Computed values

At the PET-OMAD-S+D3(BJ) (machine-learned potential) level, NaLiNb2O6 [R3] (+1% uniaxial strain along [0001]) shows a strain energy of 0.628 meV per atom and a uniaxial stress (+ tensile, − compressive) of 1.776 GPa.

At the PBE level, ordered Ta0.25Nb0.75N [Pmm2] (+4.5% (001) biaxial strain) shows a strain energy of 89.92 meV per atom and an average in-plane stress (tensile positive) of 27.10 GPa.

At the PBEsol level, Cd2CaP2 [P-3m1] (under uniaxial strain of +0.8% in the [11-20] direction) shows a strain energy of 0.381 meV per atom and a uniaxial stress (+ tensile, − compressive) of 0.844 GPa.

According to PET-OMat-S (machine-learned potential), Mg2ZnO3 [P-3m1] (-0.5% uniaxial strain along [0001]) has a strain energy of 0.226 meV per atom and a uniaxial stress (+ tensile, − compressive) of -1.438 GPa.

According to MACE-MPA-0 (machine-learned potential), Nb5TaN6 [Pmm2] (under uniaxial strain of -1% in the [100] direction) has a strain energy of 1.771 meV per atom and a uniaxial stress (+ tensile, − compressive) of -5.190 GPa.

At the EAM (force field) level, Fe6PtNi [P4/mmm] (-1% uniaxial strain along [100]) shows a strain energy of 0.790 meV per atom and a uniaxial stress (+ tensile, − compressive) of -2.194 GPa.

At the PBEsol level, rutile germanium dioxide [P42/mnm] (under uniaxial strain of -0.75% in the [001] direction) shows a strain energy of 0.743 meV per atom and a uniaxial stress (+ tensile, − compressive) of -3.181 GPa.

At the PET-OMAD-S (machine-learned potential) level, ordered Sn0.5Ge0.25Si0.25 [Pmm2] (+1.5% (100) biaxial strain) shows a strain energy of 3.386 meV per atom and an average in-plane stress (tensile positive) of 1.314 GPa.

At the PET-MAD-S 1.6 (machine-learned potential) level, Sn4PbSe5 [I4/mmm] (+1.6% (001) biaxial strain) shows a strain energy of 5.327 meV per atom and an average in-plane stress (tensile positive) of 1.832 GPa.

According to r2SCAN+rVV10, rock-salt silver chloride ([001]–[110] shear strain: +4.5%) has a strain energy of 0.590 meV per atom and a τ of 0.201 GPa.

According to PBE, ordered Rb0.5Li0.5TaO3 [Amm2] (-2% (001) biaxial strain) has a strain energy of 11.62 meV per atom and an average in-plane stress (tensile positive) of -6.987 GPa.

At the SevenNet-l3i5 (machine-learned potential) level, ZnCdMgO3 [P-3m1] (+1% (11-20) biaxial strain) shows a strain energy of 1.678 meV per atom and an average in-plane stress (tensile positive) of 2.410 GPa.

According to GFN1-xTB (tight binding), Bi8Te9 [R-3m] (+0.75% (0001) biaxial strain) has a strain energy of 0.526 meV per atom and an average in-plane stress (tensile positive) of 0.350 GPa.

At the PET-OMat-S (machine-learned potential) level, Al9Nb2TaTi4 [Pmmm] (+2% (010) biaxial strain) shows a strain energy of 9.024 meV per atom and an average in-plane stress (tensile positive) of 4.420 GPa.

At the CHGNet 0.3.0 (machine-learned potential) level, Ta3Ti2HfN6 [Pmm2] (under uniaxial strain of +0.75% in the [001] direction) shows a strain energy of 0.156 meV per atom and a uniaxial stress (+ tensile, − compressive) of 0.638 GPa.

According to PET-OMat-S (machine-learned potential), Pb2Ca [P63/mmc] (-3% (0001) biaxial strain) (remark: doubtful: it relaxed to a cell whose proportions differ from the given one's by over 8%) has a strain energy of 18.06 meV per atom and an average in-plane stress (tensile positive) of -2.987 GPa.